According to r²SCAN, Ga3 Zn3 Zr2(001) surface [Pmmm] has a surface formation energy of 1.57 J m⁻². At the r²SCAN level, Fe5 Ni3(201) surface [Cmmm] shows a surface formation energy of 2.52 J m⁻². According to r2SCAN+rVV10, Ag1 Ga1 In4 Se8(001) surface [P-42m] (remark: may be polar) has a surface formation energy of 0.41 J m⁻². At the r²SCAN level, the (11-1) surface of Ag9Si2O8(NO3) [P1] (remark: may be polar) shows a surface formation energy of 0.45 J m⁻². According to r²SCAN, O3-NaRhO2(10-17) surface has a surface formation energy of 1.30 J m⁻². According to r²SCAN, the (121) surface of Ni4Al [I4/m] has a surface formation energy of 2.01 J m⁻². At the r²SCAN level, the (311) surface of TlBa2SbO6 [Fm-3m] shows a surface formation energy of 1.04 J m⁻². At the r2SCAN+rVV10 level, O4 Th1 Ti1(100) surface [I41/amd] shows a surface formation energy of 0.92 J m⁻². According to r2SCAN+U, Cr1 Fe1 Mg1 O4(110) surface [Imma] has a surface formation energy of 1.48 J m⁻². According to r²SCAN, Pd5 Si1 Zr1(112) surface [P4/mmm] has a surface formation energy of 1.60 J m⁻². At the r2SCAN+rVV10 level, the (10-13) surface of CsK2 [P63/mmc] shows a surface formation energy of 0.13 J m⁻². According to r²SCAN, Pt2 Y5(111) surface [C2/c] has a surface formation energy of 1.12 J m⁻². According to r²SCAN, Cu4 La3 Sn4(010) surface [Immm] has a surface formation energy of 1.03 J m⁻². According to r²SCAN, Ir4 Sc3 Zn1(104) surface [P4/mmm] has a surface formation energy of 2.13 J m⁻². According to r²SCAN, Pd1 Re3(10-10) surface [P63/mmc] has a surface formation energy of 2.61 J m⁻². According to r2SCAN+U+rVV10, Hf5 O14 Pb5(010) surface [P1] (remark: may be polar) has a surface formation energy of 1.42 J m⁻². At the r2SCAN+rVV10 level, Al2 Se2 Sr1 Te2(001) surface [Cccm] shows a surface formation energy of 0.43 J m⁻². At the r²SCAN level, Bi2 Ca1 Mg2(0001) surface [P-3m1] shows a surface formation energy of 0.54 J m⁻². At the r²SCAN level, As4 Au2 Sr1(117) surface [Fddd] shows a surface formation energy of 0.47 J m⁻². According to r2SCAN+rVV10, Al2 Ba1 Te4(210) surface [P4/nbm] has a surface formation energy of 0.44 J m⁻². According to r²SCAN, wurtz-stannite Ag2CdSiS4(110) surface has a surface formation energy of 0.28 J m⁻². According to r²SCAN, Mg4 O5 Zn1(310) surface [I4/m] has a surface formation energy of 1.03 J m⁻². According to r²SCAN, Cu1 Mn1 Zr4(310) surface [P4/mcc] has a surface formation energy of 1.94 J m⁻². According to r²SCAN, chalcopyrite CdGeAs2(116) surface has a surface formation energy of 0.62 J m⁻².